PBEsol at r2SCAN's lattice predicts that the point defect F_C in cubic diamond (C) (charge state -2, C1 symmetry) has a F-C bond distance at the defect site of 1.319 angstrom.